Simulation summary

r²SCAN+rVV10 predicts that BaPtCuBi2 (space group P21/m) has a C<sub>66</sub> of 20.1 GPa and a C<sub>15</sub> of 0.9 GPa.
r²SCAN+U predicts that ErVO3 (space group Pnma) has a C<sub>44</sub> of 84.8 GPa, a C<sub>55</sub> of 103 GPa and a C<sub>66</sub> of 116 GPa.
r²SCAN gives monoclinic Mo<sub>2</sub>SbSe<sub>2</sub> (space group P2<sub>1</sub>/m) a C<sub>35</sub> of 5.2 GPa.
r²SCAN gives hexagonal titanium chromium silicide TiCrSi (space group P-62m) a C<sub>33</sub> of 209 GPa.
r²SCAN+U predicts that triclinic silver iron oxide AgFeO<sub>4</sub> (space group P-1) has a C<sub>45</sub> of -5.7 GPa, a C<sub>46</sub> of 12.3 GPa and a C<sub>56</sub> of 6.5 GPa.
r²SCAN predicts that tetragonal Ti-V-Co compound Ti<sub>3</sub>VCo<sub>2</sub> (space group P4/mmm) has a C<sub>44</sub> of 47.2 GPa and a C<sub>66</sub> of 58.9 GPa.
r²SCAN predicts that La3MgC4 (space group C2/m) has a C<sub>46</sub> of -1.1 GPa.
r²SCAN gives orthorhombic bismuth molybdenum oxide Bi<sub>2</sub>MoO<sub>6</sub> (space group Pbca) a C<sub>12</sub> of 2.5 GPa and a C<sub>23</sub> of 2.3 GPa.
r²SCAN gives cubic niobium indium antimonide Nb<sub>6</sub>InSb (space group Pm-3) a C<sub>12</sub> of 104 GPa.
r²SCAN gives Li2IrO3 (space group C2/c) a C<sub>46</sub> of -16.6 GPa.
r²SCAN gives orthorhombic Mo-Ni-Ir compound Mo<sub>2</sub>NiIr (space group Pmm2) a C<sub>11</sub> of 530 GPa, a C<sub>12</sub> of 169 GPa, a C<sub>13</sub> of 181 GPa, a C<sub>22</sub> of 537 GPa, a C<sub>23</sub> of 186 GPa and a C<sub>33</sub> of 491 GPa.
r²SCAN gives orthorhombic Co-Ni-Zn compound CoNiZn<sub>4</sub> (space group Cmmm) a C<sub>23</sub> of 10.4 GPa.
r²SCAN gives tetragonal lanthanum copper aluminum germanide La<sub>2</sub>Cu<sub>3</sub>AlGe<sub>4</sub> (space group P-4m2) a C<sub>44</sub> of 43.5 GPa.
r²SCAN gives orthorhombic V-Zn compound V<sub>3</sub>Zn (space group Cmmm) a C<sub>13</sub> of 40.4 GPa.
r²SCAN predicts that tetragonal Sc-Mg-Zr-Ti compound ScMgZrTi (space group P4mm) has a C<sub>12</sub> of 8.3 GPa.
r²SCAN gives tetragonal Y-Fe-Co compound YFe<sub>2</sub>Co<sub>2</sub> (space group I4/mmm) a C<sub>44</sub> of 29.1 GPa.
r²SCAN predicts that rhombohedral C<sub>2</sub>Cs<sub>2</sub>NaO<sub>6</sub> (space group R-3m) has a C<sub>44</sub> of 5.5 GPa and a C<sub>14</sub> of 2.5 GPa.
r²SCAN+rVV10 gives orthorhombic Ba-Ca-Rh compound Ba<sub>2</sub>CaRh (space group Immm) a C<sub>23</sub> of 5.7 GPa.
r²SCAN+U+rVV10 gives triclinic CNiO<sub>5</sub> (space group P1) a C<sub>45</sub> of -1.0 GPa, a C<sub>46</sub> of 4.0 GPa and a C<sub>56</sub> of -1.0 GPa.
r²SCAN gives Ba2Zn3In4Al (space group P-4m2) a C<sub>12</sub> of 14.2 GPa.
r²SCAN gives monoclinic Zr-Fe compound Zr<sub>2</sub>Fe<sub>7</sub> (space group C2/m) a C<sub>33</sub> of 208 GPa.
r²SCAN predicts that hexagonal titanium copper gold nitride Ti<sub>4</sub>CuAuN<sub>2</sub> (space group P-6m2) has a C<sub>44</sub> of 53.3 GPa.
r²SCAN predicts that tetragonal Mg-Mn-Pd compound Mg<sub>3</sub>MnPd<sub>4</sub> (space group P4/mmm) has a C<sub>66</sub> of 52.6 GPa.
r²SCAN gives HfFeNi4 (space group F-43m) a C<sub>44</sub> of 67.3 GPa.
r²SCAN gives tetragonal Co-Rh-Pt compound Co<sub>2</sub>RhPt (space group P4/mmm) a C<sub>11</sub> of 316 GPa.
r²SCAN gives Rh2Al8Ge (space group C2/m) a C<sub>46</sub> of -0.1 GPa.
r²SCAN gives Ca8Pt2Ag (space group Cm) a C<sub>66</sub> of 3.9 GPa.
r²SCAN predicts that monoclinic BaBiGePt<sub>2</sub> (space group P2<sub>1</sub>/m) has a C<sub>15</sub> of -1.7 GPa.
r²SCAN predicts that Ba6MgGa (space group I4/mmm) has a C<sub>66</sub> of 6.4 GPa.
r²SCAN predicts that monoclinic La-Co-Ga compound La<sub>3</sub>CoGa<sub>2</sub> (space group C2/c) has a C<sub>46</sub> of 2.4 GPa.
r²SCAN gives tetragonal ordered LaCu<sub>2</sub>Ga<sub>0.5</sub>Al<sub>1.5</sub> (space group P-4m2) a C<sub>44</sub> of 20.8 GPa.
r²SCAN gives cubic iron rhodium oxide Fe<sub>3</sub>RhO (space group Pm-3m) a C<sub>44</sub> of 7.0 GPa.